{"compound": "niobium diarsenide", "space_group": "#12", "system": "point defect Cu(As) (8-fold site), substituted fraction x = 1/24", "method": "r2SCAN+rVV10", "calculated energy gap between occupied and unoccupied states [eV]": 0.000}
{"compound": "Si8C7Ge", "space_group": "F-43m", "method": "mBEEF", "calculated energy gap between occupied and unoccupied states [eV]": 0.000}
{"compound": "AsGa₂InN₂", "space_group": "#156", "method": "PBEsol+SOC", "calculated energy gap between occupied and unoccupied states [eV]": 0.000}
{"compound": "ordered In₀.₄Al₀.₆P₀.₆Sb₀.₄", "space_group": "#160", "method": "DFT (PBEsol)", "calculated energy gap between occupied and unoccupied states [eV]": 0.000}
{"compound": "hexagonal Ga2S3", "space_group": "P61", "system": "Co substituting for Ga (site 1 of 2), 1 in 12", "method": "DFT (PBEsol)", "calculated energy gap between occupied and unoccupied states [eV]": 0.000}
{"compound": "As₃In₆NP₂", "space_group": "#1", "system": "neutral point defect V(P) (site 1 of 2), 24 atoms/cell", "method": "DFT (PBEsol)", "calculated energy gap between occupied and unoccupied states [eV]": 0.000}
{"compound": "ordered SnS₀.₅Se₁.₅", "space_group": "#156", "system": "point defect In(Sn) (site 1 of 4), substituted fraction x = 1/12", "method": "rVV10", "remark": "doubtful: it relaxed to a cell whose proportions differ from the given one's by over 8%", "calculated energy gap between occupied and unoccupied states [eV]": 0.000}
{"compound": "tetragonal indium(II) telluride", "system": "point defect Zn(In) (4-fold site), substituted fraction x = 1/16", "method": "DFT (r2SCAN)", "calculated energy gap between occupied and unoccupied states [eV]": 0.000}